Calculated properties

| crystal | symmetry | method | mean imaginary part of the interband dielectric function from 800 to 2500 nm |
|---|---|---|---|
| Zr2Rh2Zn | Immm | DFT-r2SCAN | 36 |
| FePd8 | I4/mmm | DFT-r2SCAN | 50 |
| Ba2PdCu3 | Fmmm | DFT-r2SCAN | 18 |
| MgTa2Pd9 | P4/mmm | DFT-r2SCAN | 26 |